First-principles data

NaTaN2 in Fd-3m, No. 227
functional: r2SCAN+rVV10
V/N: 11.3 Å³/atom